Simulation summary

Calculations on CsIF6 in R-3m with MN12-L yield an onset of strong absorption (10 per μm) of 4.369 eV, a reflectance at 589 nm of 6.537 %, a refractive index at 589 nm of 1.687, an extinction coefficient at 589 nm of 0.000, a refractive index at 193 nm of 1.559 and an extinction coefficient at 193 nm of 0.004. With SevenNet-l3i5 (machine-learned potential), we obtain for TiCrN in P4/nmm (remark: without LO-TO splitting) a highest zone-center phonon of 614 cm-1. With DFT-r2SCAN, we obtain for Fe5Al in C2/m (ferromagnetic order) a density of states within about 0.2 eV of the Fermi level of 0.669 states/eV per atom, a spin polarisation near the Fermi level of -46.10 % and a largest spin moment on one atom of 2.687 μB. Calculations on Nb4Mo3Ru in Pmmm with r2SCAN-L yield a density of states within about 0.2 eV of the Fermi level of 0.599 states/eV per atom. With LC-ωPBE, we obtain for Sc2Al3BN6 in R3 (+3% (0001) biaxial strain) a calculated band gap of 9.09 eV. With DFT-HSE06, we obtain for Mn6FeInO2 in Fm-3m (-3.6% equibiaxial strain in (001), other strain components zero) a calculated band gap of 0.00 eV. With PET-OMat-S (machine-learned potential), we obtain for Ba3Y2MoO9 in P-3m1 (remark: without LO-TO splitting) a highest zone-center phonon of 744 cm-1. With LAK, we obtain for δ-AuSn in P63/mmc (-1.5% [0001] uniaxial strain) a density of states within about 0.2 eV of the Fermi level of 0.324 states/eV per atom, a mean Fermi velocity of 12.02 10⁵ m/s and a uniaxial stress, positive in tension of -1.421 GPa. With PET-MAD-S 1.6 (machine-learned potential), we obtain for Tl2Se5 in C2/m a volume of 28.4 Å³/atom. Calculations on CaMoF6 in Fm-3m with PET-OMat-S (machine-learned potential) yield a shear modulus (Hill average) of 21.82 GPa, a Young's modulus (Hill average) of 57.95 GPa, an elastic constant C11 of 142.8 GPa, an elastic constant C12 of 12.70 GPa, an elastic constant C44 of 8.25 GPa and a Poisson's ratio (Hill average) of 0.328. With GW (G0W0@PBEsol), we obtain for rock-salt RbF (+1% [110] uniaxial strain) a calculated smallest direct gap of 9.148 eV. Measurements on unstrained RbF (NaCl structure, Fm-3m) find a band gap of 10.3 eV. Calculations on PbO in Pmn21 with r2SCAN+rVV10 yield a bulk modulus of 28 GPa. In experiments on PbO (phase not stated), the bulk modulus is 23.1 GPa.